Computed values

| Crystal | Theory | Remark | Site-to-site standard deviation of the energy difference between the OH configuration with two adjacent trapped electrons and the hydride configuration (q = -1) [eV] |
|---|---|---|---|
| H interstitial in 1:1:4 (In:Ga:Zn) amorphous In-Ga-Zn oxide | DD-PBE0 | a learned potential made the glass; not checked against measurements; some of its traps are shallow in r2SCAN, and may ionise in a larger cell | 0.40 |
| H interstitial in 4:2:3 (In:Ga:Zn) amorphous In-Ga-Zn oxide | HSE06 | a learned potential made the glass; not checked against measurements; some of its traps are shallow in r2SCAN, and may ionise in a larger cell | 0.36 |
| H interstitial in 1:3:6 (In:Ga:Zn) amorphous In-Ga-Zn oxide | HISS | a learned potential made the glass; not checked against measurements; some of its traps are shallow in r2SCAN, and may ionise in a larger cell | 0.48 |
| H interstitial in 1:3:2 (In:Ga:Zn) amorphous In-Ga-Zn oxide | HSE06 (relaxed in HSE06) | a learned potential made the glass; not checked against measurements; some of its traps are shallow in r2SCAN, and may ionise in a larger cell | 0.36 |
| hydrogen interstitial defect in a-In-Ga-O, In/Ga = 1/1 | HSE06 (relaxed in HSE06) | a learned potential made the glass; not checked against measurements; some of its traps are shallow in r2SCAN, and may ionise in a larger cell | 0.35 |
| hydrogen interstitial defect in a-In-Ga-O, In/Ga = 3/1 | DD-PBE0 | a learned potential made the glass; not checked against measurements; some of its traps are shallow in r2SCAN, and may ionise in a larger cell | 0.65 |
| interstitial H in amorphous In-Ga oxide (In:Ga = 1:5) | HSE06 | a learned potential made the glass; not checked against measurements; some of its traps are shallow in r2SCAN, and may ionise in a larger cell | 0.31 |
| H interstitial defect in a low-density amorphous InGaZnO4 network (5.53 g cm⁻³) | HSE06 | a learned potential made the glass; not checked against measurements; some of its traps are shallow in r2SCAN, and may ionise in a larger cell | 0.32 |